DFT results

crystal	symmetry	case	functional	result
ordered Ga₀.₂Al₀.₈Sb	I-4, tetragonal	neutral missing antimony atom (next to 3 Al and 1 Ga), relative to the pure elements, supercell of 30 atoms	DFT (PBEsol)	energy of formation 3.29 eV
MnFe₃PtNi₃	P4mm, tetragonal	(1 1 0) facet, film thickness 5.5 Å	HSE06 hybrid DFT	theoretical electronic band gap 0.00 eV
BaAgSn	P213	(001) surface, 14.5 Å film	DFT (PBEsol)	density of electronic states g(E) within roughly 0.2 eV on either side of the Fermi level 0.608 states/eV per atom
Mg₂Ag₃In	Cmmm, orthorhombic	gallium replacing indium, dopant: Ga, 16.7%	HSEsol	density of electronic states g(E) within roughly 0.4 eV on either side of the Fermi level 0.200 states/eV per atom
Pt₂CuIn₄	R-3m, rhombohedral	(10-11) facet, film thickness 7.4 Å	HSEsol	theoretical electronic band gap 0.00 eV
RhNi₃Si₂	Pmc2₁, orthorhombic	(1 1 0) facet, film thickness 9.6 Å	optPBE-vdW	density of electronic states g(E) within roughly 0.2 eV on either side of the Fermi level 0.547 states/eV per atom
AsP₅	Cm, monoclinic	-	r2SCAN+D3(BJ)	cell length a 10.68 angstrom; lattice parameter b 3.339 angstrom; c lattice constant 8.047 angstrom; theoretical density 3.123 g/cm3; nearest-neighbor distance averaged over all atoms 2.245 angstrom; interaxial angle β in the conventional cell 121.6 deg
MoNi7	Fm-3m	Pb substituting for Mo, 1 in 4	rVV10	density of electronic states g(E) within roughly 0.4 eV on either side of the Fermi level 1.436 states/eV per atom; spin polarisation of the electronic states near the Fermi level -21.32 %; net spin magnetization integrated over the cell 6.665 Bohr magnetons; largest local spin magnetic moment μ_spin 0.734 Bohr magnetons